When H2O2 on beta-Si3N4 (0001) having 6.0 NH2/nm² plus 6.0 NH/nm² (coverage 0.67 per nm², intact) is calculated with r2SCAN+rVV10, the shortest donor-H-to-acceptor distance in O-H···N hydrogen bonds from the adsorbate is 1.73 Å, the largest change in d(O–H) from the free to the adsorbed molecule is 0.035 Å and the largest O-O bond length change upon adsorption is 0.006 Å.

When the (10-16)[1-210] symmetric tilt grain boundary in hcp Re is calculated with DFT (r2SCAN) (remark: this method missed its lab check; may depend on the cell's size), the γGB is 1.602 J/m^2 and the areal excess volume is 0.12 Å.

We ran DFT (r2SCAN) on a Zn atom (bonded to 4 O; 2.49 Å from the defect) at interstitial H (charge -1; as a hydroxyl; nearest metals Zn at 2.5 Å, In at 2.7 Å, In at 2.7 Å, Ga at 2.9 Å and Ga at 3.6 Å) in low-density a-InGaZnO4 (ρ = 4.75 g/cm³) (remark: such values missed their lab check; a learned potential made the glass; it may ionize in a larger cell; metals trap two of the electrons, and in HSE06 such forms are almost never as stable as charge +1) and found that its QCC C_Q for Zn-67 is 28.2 MHz and its EFG asymmetry parameter η is 0.31.

We ran r2SCAN+rVV10 on Ru adatom on free-standing N-doped monovacancy graphene, with the 3 atoms around the C vacancy replaced by N (where it lands) (remark: this method missed its lab check) and found that its distance from the sheet's mid-plane is 1.27 Å.

We ran r2SCAN on r2SCAN+rVV10 geometries on a surface Zr atom (bonded to 6 O, and to O of the adsorbate; 1.6 Å below the adsorbate-free surface's top heavy atom; one of 2 alike) beside intact adsorbed acetylacetone (enol) on hydroxylated (-111) surface of monoclinic ZrO2 with 4.5 bridging OH groups per nm² (coverage 0.75 per nm²) (remark: at best metastable, as a reacted form is lower; a bond of the surface opens) and found that its ground-state Bader charge of Zr is 2.65 e, its net Bader charge of the core-ionized zirconium atom, core-hole charge included is 2.70 e and its difference between the highest and lowest initial-state Zr 3d5/2 shifts of like atoms is 0.31 eV.

We ran r2SCAN+rVV10 on single Rh atom on freestanding 1H-phase MoSe2 monolayer with two Se vacancies on opposite faces at nearest sites (at the transition state for passing through) (remark: the saddle is unconfirmed) and found that its distance from the sheet's mid-plane is 0.11 Å, its atoms-in-molecules (AIM) charge on Rh is -0.62 e, its m_Hirshfeld(Rh) is 0.09 Bohr magnetons, its N↑ − N↓ is 1 Bohr magnetons, its shortest Rh–Mo distance d_min is 2.28 Å and its deformation energy of the sheet is 3.19 eV.

When a defect pair of a B atom occupying a Si lattice site and a B atom occupying a Si lattice site in α-quartz O2Si (P3221) (charge -1, spin 1/2, about C1 symmetry, nucleus: B with 4 O at 1.42 to 1.61 Å, part of the defect, 1.61 Å from the atom with the most spin) is calculated with hybrid DFT (HSE06) (remark: in a test radical the isotropic part was over 25% off the all-electron value), the isotropic ¹¹B hyperfine coupling constant is -13.8 MHz and the ¹¹B anisotropic hyperfine constant b (A∥ = a + 2b) is 3.07 MHz.

We ran ωB97M-V//ωB97X-D3(BJ) on the gas-phase dissociation P(SH)3⁻ (in loosely held pieces) → P(SH)2 + SH⁻ (remark: not checked against measurements) and found that its dissociation energy at 0 K is 1.51 eV.